With r2SCAN with spin–orbit coupling + Boltzmann transport with a constant mean free path, we obtain for LaNiGa [P2_1/c] (r2SCAN structure, axes a < b < c) (remark: the same calculation in r2SCAN missed its lab check) an orientationally averaged weak-field ordinary Hall coefficient at 295 K of 0.082 ×10⁻¹⁰ m³/C. With PBEsol + Boltzmann transport with a constant mean free path, we obtain for ZrBe2 [P6/mmm] (r2SCAN structure) (remark: the same calculation in r2SCAN missed its lab check; the lattice has imaginary phonons at 295 K in one or more functionals) a low-field ordinary Hall constant at 295 K for a field applied along the a direction (positive if hole-like) of 0.477 ×10⁻¹⁰ m³/C, a low-field ordinary Hall coeff. (295 K, B ∥ c, n-type negative) of 3.34 ×10⁻¹⁰ m³/C and an orientationally averaged weak-field ordinary Hall coefficient at 295 K of 1.43 ×10⁻¹⁰ m³/C. Calculations on tetragonal Pt3Al [P4/mbm] (r2SCAN structure) with PBEsol + Boltzmann transport with a constant relaxation time (remark: the same calculation in r2SCAN missed its lab check on Hall coefficients for a constant mean free path; the mean Hall coefficient's sign depends on the scattering that is assumed) yield a low-field ordinary Hall constant at 295 K for a field applied along the a direction (positive if hole-like) of 0.984 ×10⁻¹⁰ m³/C, a low-field ordinary Hall coeff. (295 K, B ∥ c, n-type negative) of 3.70 ×10⁻¹⁰ m³/C and an orientationally averaged weak-field ordinary Hall coefficient at 295 K of 1.89 ×10⁻¹⁰ m³/C. Calculations on LuAuGe [P6_3mc] (r2SCAN structure) with r2SCAN with spin–orbit coupling + Boltzmann transport with a constant mean free path (remark: the same calculation in r2SCAN missed its lab check; the mean Hall coefficient's sign depends on the scattering that is assumed) yield a low-field ordinary Hall constant at 295 K for a field applied along the a direction (positive if hole-like) of -106 ×10⁻¹⁰ m³/C, a low-field ordinary Hall coeff. (295 K, B ∥ c, n-type negative) of -11.3 ×10⁻¹⁰ m³/C and an orientationally averaged weak-field ordinary Hall coefficient at 295 K of -74.4 ×10⁻¹⁰ m³/C. With LAK + Boltzmann transport with a constant relaxation time, we obtain for YCu2Si2 [I4/mmm] (r2SCAN structure) (remark: the same calculation in r2SCAN missed its lab check on Hall coefficients for a constant mean free path) a low-field ordinary Hall constant at 295 K for a field applied along the a direction (positive if hole-like) of 1.68 ×10⁻¹⁰ m³/C, a low-field ordinary Hall coeff. (295 K, B ∥ c, n-type negative) of 0.677 ×10⁻¹⁰ m³/C and an orientationally averaged weak-field ordinary Hall coefficient at 295 K of 1.35 ×10⁻¹⁰ m³/C. With LAK + Boltzmann transport with a constant relaxation time, we obtain for W3NiB3 [Cmcm] (r2SCAN structure, axes a < b < c) (remark: the same calculation in r2SCAN missed its lab check on Hall coefficients for a constant mean free path) a low-field ordinary Hall constant at 295 K for a field applied along the a direction (positive if hole-like) of -3.65 ×10⁻¹⁰ m³/C, a 295 K ordinary Hall coeff. (low field, B along b, − for electrons, + for holes) of -2.13 ×10⁻¹⁰ m³/C, a low-field ordinary Hall coeff. (295 K, B ∥ c, n-type negative) of -4.13 ×10⁻¹⁰ m³/C and an orientationally averaged weak-field ordinary Hall coefficient at 295 K of -3.30 ×10⁻¹⁰ m³/C. With r2SCAN + Boltzmann transport with a constant mean free path, we obtain for Y5Si3H [P63/mcm] (r2SCAN structure) (remark: this method missed its lab check; a lower, magnetic state may exist; the mean Hall coefficient's sign depends on the scattering that is assumed; the bands' parts of the mean Hall coefficient nearly cancel, so unequal scattering could change even its sign; so anisotropic that a polycrystal's value can lie far from the mean) a low-field ordinary Hall constant at 295 K for a field applied along the a direction (positive if hole-like) of -9.28 ×10⁻¹⁰ m³/C, a low-field ordinary Hall coeff. (295 K, B ∥ c, n-type negative) of 28.5 ×10⁻¹⁰ m³/C and an orientationally averaged weak-field ordinary Hall coefficient at 295 K of 3.30 ×10⁻¹⁰ m³/C. Calculations on AlB2-type CaGa2 (r2SCAN structure) with r2SCAN with spin–orbit coupling + Boltzmann transport with a constant mean free path (remark: the same calculation in r2SCAN missed its lab check; the lattice has imaginary phonons at 295 K in one or more functionals; a component's sign depends on the scattering that is assumed) yield a low-field ordinary Hall constant at 295 K for a field applied along the a direction (positive if hole-like) of 0.092 ×10⁻¹⁰ m³/C, a low-field ordinary Hall coeff. (295 K, B ∥ c, n-type negative) of 8.50 ×10⁻¹⁰ m³/C and an orientationally averaged weak-field ordinary Hall coefficient at 295 K of 2.90 ×10⁻¹⁰ m³/C.